Calculated properties

CaZnGe (F-43m) by PET-MAD-S 1.6 (machine-learned potential) → lowest zone-center optical phonon frequency (negative if imaginary) 156.4 cm^-1
MgGa2Se2Te2 (C2) by HSE06 hybrid DFT → average volume per atom 29.1 Å3/atom